First-principles data

HfFe$_{5}$ (F$\bar{4}$3m, no. 216) | PBEsol | net magnetization: 1.67 μ_B/atom
MgCu2VTe4 (I-42m) | r2SCAN+rVV10 | net magnetization: 0.13 μ_B/atom
Sn$_{2}$V$_{2}$CGe$_{3}$ (Pmm2, no. 25), fixed Sn$_{2}$Si$_{2}$CGe$_{3}$ cell | PBEsol | net magnetization: 0.16 μ_B/atom
CuC$_{4}$N$_{2}$H$_{4}$Cl$_{2}$ (C2/m, no. 12), at 3 GPa | r2SCAN+D4 | net magnetization: 0.08 μ_B/atom
L21 ScCo$_{2}$Sn, biaxial ε$_{∥}$ = -1.5%, (001) plane | r2SCAN+rVV10 | net magnetization: 0.28 μ_B/atom [expt.: unstrained ScCo2Sn (Fm-3m): saturation moment per atom 0.255 μB (at 4.2 or 5 K)]
TiAs (P$\bar{6}$m2, no. 187), under biaxial strain of -3% in the (0001) plane, other dimensions fixed | WC | net magnetization: 0.34 μ_B/atom
PtRuCuAl (P4$_{2}$/mmc, no. 131) | optB88-vdW | net magnetization: 0.09 μ_B/atom
W$_{3}$Fe (R$\bar{3}$m, no. 166) | SOGGA | net magnetization: 0.00 μ_B/atom
Fe$_{3}$GaAl$_{2}$ (P4/mmm, no. 123), biaxial ε$_{∥}$ = -2.4%, (001) plane | PBEsol+SOC | net magnetization: 0.34 μ_B/atom
RhCu$_{2}$ (Fd$\bar{3}$m, no. 227) | LDA (remark: doubtful: the run may have ended in a false, metastable or unconverged electronic or spin state) | net magnetization: 0.00 μ_B/atom
CoRh$_{2}$Pt (I$\bar{4}$m2, no. 119) | rMS-RPBEl | net magnetization: 0.64 μ_B/atom
FeNiP (P-62m), +1.8% shear strain between [11-20] and [0001] | HSE06 | net magnetization: 0.99 μ_B/atom
Zr$_{2}$Cu$_{3}$Si (R$\bar{3}$m, no. 166) | LDA (remark: doubtful: a missing or small moment may come from starting with too little spin, or none) | net magnetization: 0.00 μ_B/atom
Co2MnSb (Fm-3m), on the lattice of Co2MnGa | r2SCAN | net magnetization: 1.50 μ_B/atom
BaMn2P2O (P4/mmm) | LDA | net magnetization: 0.00 μ_B/atom
Ti$_{5}$Co (P4/mmm, no. 123) | HSE06 | net magnetization: 0.03 μ_B/atom
ErPtBi (F$\bar{4}$3m, no. 216), under biaxial strain of +2% in the (001) plane, other dimensions fixed | WC (remark: doubtful: the run may have ended in a false, metastable or unconverged electronic or spin state) | net magnetization: 0.88 μ_B/atom
CrW$_{3}$Sb$_{8}$ (P422, no. 89) | SCAN (remark: not the ground state) | net magnetization: 0.28 μ_B/atom
Hf$_{2}$SnVSe$_{8}$ (P3m1, no. 156) | vdW-DF-cx | net magnetization: 0.09 μ_B/atom
Fe$_{2}$As$_{2}$O$_{7}$ (C2/m, no. 12), fixed Fe$_{2}$P$_{2}$O$_{7}$ cell | r2SCAN | net magnetization: 0.73 μ_B/atom
MnCu2Al (Fm-3m), on the lattice of MnNi2Al | PBEsol | net magnetization: 0.83 μ_B/atom [expt.: unstrained MnCu2Al (L2_1, Fm-3m): saturation moment per atom 1.03 μB]
FeNi$_{2}$Te$_{3}$ (R$\bar{3}$c, no. 167) | r2SCAN | net magnetization: 0.39 μ_B/atom
SmCu₂Ge₂ (I4/mmm, No. 139) | WC (remark: not the ground state) | net magnetization: 1.13 μ_B/atom
CoNi$_{2}$Ga (P4/mmm, no. 123), -2% axial strain in the [001] direction | r2SCAN | net magnetization: 0.54 μ_B/atom
Cr2InGaO8 (Imm2) | r2SCAN+rVV10 | net magnetization: 0.17 μ_B/atom
Rh$_{3}$NiGa$_{2}$ (P$\bar{3}$m1, no. 164), strained +0.75% in shear between [0001] and [11$\bar{2}$0] | vdW-DF-cx | net magnetization: 0.15 μ_B/atom
CoPdAgIn (Pmmm, no. 47), strained +4.5% in shear between [001] and [010] | LDA (remark: doubtful: it relaxed to a cell whose proportions differ from the given one's by over 8%) | net magnetization: 0.21 μ_B/atom
VInSbF$_{6}$ (P3, no. 143), biaxial ε$_{∥}$ = -1%, (0001) plane | PBEsol+U+SOC | net magnetization: 0.33 μ_B/atom
Fr$_{2}$MoCuI$_{6}$ (Fm$\bar{3}$m, no. 225), at 0.5 GPa | PBEsol+SOC (remark: not the ground state) | net magnetization: 0.30 μ_B/atom
ordered VS$_{1.5}$Se$_{0.5}$ (Pm, no. 6) | r2SCAN+rVV10+SOC | net magnetization: 0.35 μ_B/atom
Zn$_{3}$CoN (P4/mmm, no. 123), -2% axial strain in the [001] direction | LAK | net magnetization: 0.19 μ_B/atom
LiCrO2 (P2/c) | PBEsol | net magnetization: 0.00 μ_B/atom